Calculated properties

We ran HSE06 on r2SCAN geometries on an H atom (of a hydroxyl; nearest O at 0.977 and 2.07 Å; its O has In at 2.07 Å (which has 6 O), In at 2.11 Å (6 O)) at an O vacancy holding two H (charge +2; as one H on metal and a hydroxyl; the missing O was bonded to 2 Ga and 2 Zn; nearest metals Ga at 1.8 Å, Ga at 1.9 Å, Zn at 2.6 Å, Zn at 3.4 Å and Zn at 3.6 Å) in amorphous InGaZnO$_4$ with a low mass density of 5.24 g cm⁻³ (remark: such values missed their lab check, which had only other elements; a learned potential made the glass; includes a lasting rearrangement of the glass) and found that its nuclear quadrupole coupling constant C_Q of ²H is 0.259 MHz and its electric field gradient asymmetry parameter is 0.08.